DFT results

We ran DFT-PBE on a two-dimensional (2D) nanosheet of CaH$_4$ZnO$_4$ (strained -0.5% along both in-plane axes) and found that its thickness t measured between outermost atomic centres is 4.141 Å, its minimum first-shell distance around H is 0.968 Å and its distance from hydrogen to the furthest atom in its first coordination sphere is 0.969 Å.
When a sheet of Al2SeS is calculated with DFT-PBEsol, the thickness t measured between outermost atomic centres is 4.820 Å, the unit-cell parameter a is 3.642 Å and the mean bond length between the Al site and its 4 nearest neighbours is 2.432 Å.
We ran DFT-PBEsol on a sheet of Mg2H2O3 (+0.75% biaxial strain in its plane) and found that its thickness t measured between outermost atomic centres is 6.426 Å, its minimum first-shell distance around O is 0.968 Å and its distance from oxygen to the furthest atom in its first coordination sphere is 2.155 Å.
We ran DFT-PBEsol on a two-dimensional (2D) nanosheet of sodium hexachloroniobate(V) (NaNbCl$_6$) (strained -1.5% along both in-plane axes) (remark: doubtful) and found that its thickness t measured between outermost atomic centres is 9.350 Å, its minimum first-shell distance around Na is 2.785 Å and its distance from sodium to the furthest atom in its first coordination sphere is 2.899 Å.